Calculations on a C atom (in a molecule with no bond to the surface; bonded to 2 O and C) of intact adsorbed acetic acid on a-SiO<sub>2</sub> with OH coverage of 4.1 nm⁻² (coverage 0.69 per nm²) with HSE06 ΔSCF on r²SCAN+rVV10 geometries (remark: not checked against measurements; one small patch, and a learned potential made the glass; the surface is metastable, as it has a lower form) yield a core-level C 1s binding-energy shift (relative to C bonded to 2 O and C in gaseous AcOH) of 0.09 eV.
Calculations on a C atom (in C2H6N; bonded to 3 H and N; one of 2 alike) of the adsorbed product of the step Ti(NMe2)4 → Ti(NMe2)3* + NMe2* on pristine Mo(110) (coverage 0.89 per nm²) with r²SCAN ΔSCF on r²SCAN+rVV10 geometries (remark: not checked against measurements; the product may have lower forms) yield a core-level C 1s binding-energy shift (relative to C bonded to 3 H and N in gaseous Ti(NMe2)4, after adding the adsorbate-free surface's work function) of -0.76 eV, an initial-state part of the C 1s shift (relative to C bonded to 3 H and N in gaseous Ti(NMe2)4, after adding the adsorbate-free surface's work function) of 1.57 eV and a final-state (screening) part of the C 1s shift (relative to C bonded to 3 H and N in gaseous Ti(NMe2)4, after adding the adsorbate-free surface's work function) of -2.33 eV.
Calculations on a C atom (in C6H17HfN2; bonded to 3 H and N; one of 2 alike) of the adsorbed product of the step O-Hf(NEtMe)3* → O-HfH(NEtMe)2* + MeN=CHMe (earlier: Hf(NEtMe)4 binds at O-H and loses NEtMe as HNEtMe) on hydroxylated monoclinic HfO<sub>2</sub> (-111) facet with 2.3 terminal OH and 2.3 μ-OH groups per nm² (coverage 0.76 per nm²) with PBEsol ΔSCF on r²SCAN+rVV10 geometries (remark: not checked against measurements; the product may have lower forms) yield a core-level C 1s binding-energy shift (relative to C bonded to 3 H and N in gaseous Hf(NEtMe)4) of -0.21 eV.
With PBEsol ΔSCF on r²SCAN+rVV10 geometries, we obtain for a C atom (bonded to 3 H and N, and to Ru of the surface; one of 2 alike) of intact adsorbed Ta(NMe2)5 on pristine Ru(0001) (coverage 0.99 per nm²) (remark: not checked against measurements; at best metastable, as a reacted form is lower) a core-level C 1s binding-energy shift (relative to C bonded to 3 H and N in gaseous Ta(NMe2)5, after adding the adsorbate-free surface's work function) of -0.29 eV.
With PBEsol ΔSCF on r²SCAN+rVV10 geometries, we obtain for a C atom (in a molecule with no bond to the surface; bonded to H and 2 C; one of 5 alike) of intact adsorbed aniline on Si(100)-(2×1) slab with one OH at the same end of every dimer in a row and one H at the opposite end (coverage 0.85 per nm²) (remark: not checked against measurements) a core-level C 1s binding-energy shift (relative to C bonded to H and 2 C in gaseous aniline, 1.39 and 1.40 Å from its heavy neighbours) of -0.70 eV.